Nb2WMn (space group P4/mmm) / r2SCAN / unscreened plasma energy of the conduction electrons 5.42 eV / smallest eigenvalue of the unscreened plasma frequency tensor 5.07 eV / lowest-energy plasmon 15.61 eV / plasmonic quality factor −ε$_1$/ε$_2$ at 633 nm 0.22 / absorptance averaged over the solar spectrum in the opaque limit 34 % / luminous transmittance of a 10 nm thick film 16 %
Y$_2$SnSe (space group R$\bar{3}$m) / HSE06 / computed bandgap energy 0.0 eV
KCu3F9 (space group Amm2) / HSE06 / computed bandgap energy 0.0 eV
Ta$_5$GaP$_2$ (space group I4/mcm) / r2SCAN / plasma frequency 4.28 eV / root-mean-square Fermi velocity 5.18 ×10⁵ m/s / figure of merit ρ$_{0λ}$ 14.6 ×10⁻¹⁶ Ω m² / smallest principal plasma frequency 4.24 eV / Drude plasma energy (maximum over directions) 4.35 eV / product of bulk resistivity and mean free path (ρ$_{0λ}$) along the optimal axis 14.0 ×10⁻¹⁶ Ω m²
ScZrCoZn (space group F-43m) / r2SCAN / average Bader charge of Sc 1.47 e / average Bader charge of Zr 1.22 e / average Bader charge of Co -1.48 e / average Bader charge of Zn -1.21 e
CsTcF6 (space group R-3m) / r2SCAN / computed direct band gap 0.30 eV
SrLa$_2$Se$_3$ (space group Immm) / r²SCAN+rVV10 / unscreened plasma energy of the conduction electrons 4.25 eV / smallest eigenvalue of the unscreened plasma frequency tensor 3.48 eV / lowest-energy plasmon 11.32 eV / absorptance averaged over the solar spectrum in the opaque limit 55 % / luminous transmittance of a 10 nm thick film 74 % / width of the hyperbolic region 0.00 eV
Sc$_3$InO (space group Cm) / r2SCAN / PDOS(E$_F$) of scandium 3d orbitals per eV per atom of Sc 0.72 / PDOS(E$_F$) of indium 5s orbitals per eV per atom of In 0.011 / PDOS(E$_F$) of indium 5p orbitals per eV per atom of In 0.15 / PDOS(E$_F$) of oxygen 2p orbitals per eV per atom of O 0.036
K$_4$Tl$_3$Cl$_8$ (space group C2/m) / r²SCAN+rVV10 / occupied Cl 3p band center relative to the Fermi level -1.80 eV
Ba$_2$YAlO$_5$ (space group P2$_1$/c) / r2SCAN / average Bader charge of Ba 1.55 e / average Bader charge of Y 2.20 e / average Bader charge of Al 2.54 e / average Bader charge of O -1.57 e
Ca$_2$Ni$_3$Si$_2$ (space group C2/m) / r2SCAN / principal component of the electric field gradient at the calcium site -3.49 ×10²¹ V/m² / η$_Q$(Ca) 0.94 / magnitude of C$_Q$(Ca) 3.45 MHz / position of the highest-frequency peak in the calcium NQR spectrum 0.669 MHz / principal component of the electric field gradient at the silicon site -2.52 ×10²¹ V/m² / η$_Q$(Si) 0.55
Na2Sr2USe6 (space group C2/m, monoclinic) / r²SCAN+rVV10 / electron effective mass m$_n$* (density of states) 32 m_e / electron effective density of states (Nc) at 300 K 4.6e+21 cm⁻³ / splitting between the lowest and second-lowest conduction bands 0.26 eV / hole mass 1.6 m_e / hole DOS effective mass 3.3 m_e / valence-band effective DOS at 300 K 1.5e+20 cm⁻³
BaHI2 (space group C2/m) / r²SCAN+rVV10 / distance to the convex hull 67 meV per atom / cohesive energy (E$_{coh}$) 3.37 eV/atom / density ρ 4.21 g cm⁻³ / heat of formation with spin-orbit effects included -1.493 eV/atom
Sr$_2$CaAu$_4$Sn$_3$ (space group P$\bar{4}$m2) / r2SCAN / nearest-neighbour bond length d(Au–Sn) 2.67 Å / nearest-neighbour bond length d(Ca–Au) 2.90 Å / nearest-neighbour bond length d(Sr–Au) 3.50 Å
Zr$_3$N$_2$ (space group R$\bar{3}$c) / r2SCAN / magnitude of C$_Q$(N) 0.304 MHz / position of the highest-frequency peak in the nitrogen NQR spectrum 0.228 MHz
RbBiO$_2$ (space group C2/c) / r2SCAN / mean Bader atomic volume of rubidium 25.8 Å3 / mean Bader atomic volume of bismuth 25.6 Å3 / mean Bader atomic volume of oxygen 17.1 Å3
MnCrNbO$_6$ (space group P4$_2$nm) / HSE06 / computed direct band gap 2.48 eV
Cu$_3$V$_2$O$_8$ (space group P2$_1$/c) / r2SCAN / principal component of the electric field gradient at the vanadium site -1.65 ×10²¹ V/m² / η$_Q$(V) 0.76 / magnitude of C$_Q$(V) 2.08 MHz / position of the highest-frequency peak in the vanadium NQR spectrum 0.419 MHz
CsBiMgSe$_3$ (space group P2$_1$/m) / HSE06 / computed direct band gap 2.50 eV / bandgap calculated with spin–orbit coupling (SOC) 1.64 eV / computed minimum direct band gap with spin-orbit coupling 1.87 eV
La$_5$Ge$_2$Bi (space group I4/mcm) / r2SCAN / magnitude of m$_s$(La) with SOC 0.27 μ_B / net spin moment with SOC 3.75 μB per formula unit
EuIn (space group P4/mmm) / r2SCAN / g(E$_F$) 0.90 per eV per atom
LaCu5Ga7 (space group Imm2) / r2SCAN / 5d orbital population per La atom (occupied states) 2.6 / occupied La 5d band center relative to the Fermi level -2.93 eV / 4f orbital population per La atom (occupied states) 0.2 / occupied La 4f band center relative to the Fermi level -2.00 eV / 3d orbital population per Cu atom (occupied states) 9.7 / occupied Cu 3d band center relative to the Fermi level -3.63 eV
Sc$_5$Ir$_2$Au$_2$ (space group Cmce) / r2SCAN / interband part of Im ε(ω) at a photon energy of 3 eV 13 / interband part of Im ε(ω) at a photon energy of 5 eV 8.2
RbLaP2S6 (space group P21/c) / r²SCAN+rVV10 / mean Bader atomic volume of rubidium 27.4 Å3 / mean Bader atomic volume of lanthanum 20.9 Å3 / mean Bader atomic volume of phosphorus 10.6 Å3 / mean Bader atomic volume of sulfur 29.9 Å3
Ba$_5$In$_3$Ga$_2$Sn (space group P$\bar{6}$m2) / r2SCAN / plasma frequency 1.91 eV / root-mean-square Fermi velocity 4.10 ×10⁵ m/s / figure of merit ρ$_{0λ}$ 59.3 ×10⁻¹⁶ Ω m² / smallest principal plasma frequency 1.28 eV / Drude plasma energy (maximum over directions) 2.16 eV / product of bulk resistivity and mean free path (ρ$_{0λ}$) along the optimal axis 49.1 ×10⁻¹⁶ Ω m²
Au2MnAl (space group Fm-3m) / r2SCAN / interband part of Im ε(ω) at a photon energy of 3 eV 11 / interband part of Im ε(ω) at a photon energy of 5 eV 6.7
TaCuGe (space group Pnma) / r2SCAN / unscreened plasma energy of the conduction electrons 2.05 eV / smallest eigenvalue of the unscreened plasma frequency tensor 1.95 eV / lowest-energy plasmon 19.31 eV / absorptance averaged over the solar spectrum in the opaque limit 46 % / luminous transmittance of a 10 nm thick film 23 % / width of the hyperbolic region 0.00 eV
Ca$_2$Mg$_3$Zn$_4$ (space group C2/m) / r2SCAN / 3d orbital population per Zn atom (occupied states) 10 / occupied Zn 3d band center relative to the Fermi level -7.51 eV
NiCu$_2$Au$_4$ (space group I4/mmm) / r2SCAN / absorptive part ε$_2$ of the interband dielectric function averaged from 800 to 2500 nm 35
SrLaSi4N7 (space group P63mc) / r2SCAN / electron effective mass m$_n$* (density of states) 0.44 m_e / electron effective density of states (Nc) at 300 K 7.4e+18 cm⁻³ / splitting between the lowest and second-lowest conduction bands 0.60 eV / hole mass 2.2 m_e / hole DOS effective mass 4.8 m_e / valence-band effective DOS at 300 K 2.7e+20 cm⁻³
Ag$_2$PHSe$_4$ (space group P1) / r²SCAN shifted to the HSE06 gap / refractive index at 589 nm for light polarized at 40° to b 2.87 / n(589 nm) at 17° from c 2.91 / n (λ = 589 nm, E at 46° to a) 3.07
RbCuThS$_3$ (space group Cmcm) / r²SCAN+rVV10 / electron effective mass m$_n$* (density of states) 1.1 m_e / electron effective density of states (Nc) at 300 K 2.9e+19 cm⁻³ / splitting between the lowest and second-lowest conduction bands 0.21 eV / hole mass 2.1 m_e / hole DOS effective mass 3.9 m_e / valence-band effective DOS at 300 K 2e+20 cm⁻³